AgLiTcCl$_6$ in R3, no. 146 / DFT-PBE (remark: doubtful) / DOS near E$_F$ (about ±0.4 eV): 0.808 states/eV per atom
GeSi$_3$C$_3$Sn in P3m1, no. 156 / DFT-PBEsol / DOS near E$_F$ (about ±0.4 eV): 0.151 states/eV per atom